At the MACE-MPA-0 (machine-learned potential) level, a P<sub>Se</sub> center (next to 2 Sc and 4 Y) in YScSe<sub>2</sub> (space group P4/mmm) (site fraction 1/16) shows a substitution energy of -0.43 eV.
At the PET-OMat-S (machine-learned potential) level, Zr substituting for Ti in Ti6Al2N (space group Fm-3m) (1 in 24) shows a substitution energy of 0.28 eV.
According to MACE-MPA-0 (machine-learned potential), an oxygen-for-sulfur substitution (site 2 of 2) in GaY4AsS2 (space group P2/m) (1 in 8) has a substitution energy of -0.81 eV.
According to r²SCAN+rVV10, a Fe<sub>Hf</sub> center in CdI2-type HfTe<sub>2</sub> (site fraction 1/9) has a substitution energy of 3.39 eV.
According to r²SCAN+SOC, a Se<sub>Bi</sub> center in anti-K2NiF4-type Ca<sub>4</sub>Bi<sub>2</sub>O (site fraction 1/10) has a substitution energy of -0.66 eV.
According to r²SCAN+SOC, a Sb<sub>Ge</sub> center (site 2 of 3) in Ti<sub>3</sub>Nb<sub>3</sub>Ge<sub>4</sub> (space group C2) (site fraction 1/12) (remark: doubtful: it includes the strain energy of another functional's geometry) has a substitution energy of 1.31 eV.
According to mBEEF, an Ir<sub>Co</sub> center in AuCoS<sub>2</sub> (space group P6<sub>3</sub>/mmc) (site fraction 1/8) (remark: doubtful: it includes the strain energy of another functional's geometry) has a substitution energy of 0.67 eV.
According to r²SCAN+D3(BJ), Ga substituting for Ge (4-fold site) in Sr2MgAu4Ge3 (space group C222) (1 in 9) has a substitution energy of -0.14 eV.
According to HSE06, a Ga<sub>B</sub> center in MnB<sub>2</sub> (space group P6/mmm) (site fraction 1/16) (remark: doubtful: it includes the strain energy of another functional's geometry) has a substitution energy of 3.66 eV.
At the PET-OMat-S (machine-learned potential) level, Co substituting for Ir (site 1 of 2) in Hf2MnFeIr2Al2 (space group P-4m2) (1 in 8) shows a substitution energy of 1.18 eV.
According to r2SCAN, an Al<sub>Cu</sub> center (site 2 of 2) in CuTa<sub>2</sub>O<sub>6</sub> (space group Immm) (site fraction 1/4) has a substitution energy of -4.52 eV.
At the SevenNet-0 (machine-learned potential) level, a cadmium-for-thallium substitution (site 1 of 2) in rubidium lanthanum thallium iodide RbLaTl2I6 (space group R3) (1 in 6) (remark: doubtful: it relaxed to a cell whose proportions differ from the given one's by over 8%) shows a substitution energy of 1.04 eV.
According to AM05, a Cd<sub>Cu</sub> center (4-fold site) in paramelaconite (Cu<sub>4</sub>O<sub>3</sub>) (site fraction 1/16) (remark: doubtful: it includes the strain energy of another functional's geometry) has a substitution energy of -0.56 eV.
According to HSE06, a Fe<sub>Ni</sub> center (site 1 of 2) in Ti<sub>6</sub>Ni<sub>7</sub>Al<sub>16</sub> (space group Fm-3m) (site fraction 1/7) has a substitution energy of 1.93 eV.
According to PBEsol, a Se<sub>P</sub> center (next to 6 Ti) in ordered Hf<sub>0.25</sub>Ti<sub>0.75</sub>As<sub>0.5</sub>P<sub>0.5</sub> (space group P3m1) (site fraction 1/8) has a substitution energy of 0.48 eV.
At the optB86b-vdW level, Sn substituting for Ge in clinopyroxene MgGeO3 (space group C2/c) (1 in 8) (remark: doubtful: it includes the strain energy of another functional's geometry) shows a substitution energy of 0.72 eV.
At the LDA level, a Se<sub>O</sub> center in AgSO<sub>4</sub> (space group I-4) (site fraction 1/16) (remark: doubtful: it includes the strain energy of another functional's geometry) shows a substitution energy of 1.94 eV.
At the PBEsol level, a Mn<sub>Ni</sub> center in Y<sub>2</sub>PtNiC (space group P4/mmm) (site fraction 1/6) shows a substitution energy of 0.40 eV.
According to PET-MAD-S 1.6+D3(BJ) (machine-learned potential), a Cd<sub>In</sub> center in InSiTe<sub>3</sub> (space group P-31m) (site fraction 1/6) has a substitution energy of 0.30 eV.
At the r2SCAN level, a Ca<sub>Rb</sub> center in Rb<sub>2</sub>KCoH<sub>6</sub> (space group Fm-3m) (site fraction 1/8) shows a substitution energy of 0.62 eV.
At the SG4 level, Au substituting for Pd (next to 8 Pd and 4 Sn) in Pd2AgSn (space group P4/mmm) (1 in 16) (remark: doubtful: it includes the strain energy of another functional's geometry) shows a substitution energy of 0.64 eV.
According to PBEsol, a Co<sub>Ta</sub> center (4-fold site) in Ta<sub>5</sub>B<sub>2</sub>P (space group Fmmm) (site fraction 1/20) has a substitution energy of 0.43 eV.
At the PBEsol level, As substituting for Se in Ga2SSe2 (space group Imm2) (1 in 18) shows a substitution energy of 1.60 eV.
According to LDA, a Ga<sub>Co</sub> center in CoNiB (space group Fdd2) (site fraction 1/8) (remark: doubtful: it includes the strain energy of another functional's geometry) has a substitution energy of 0.88 eV.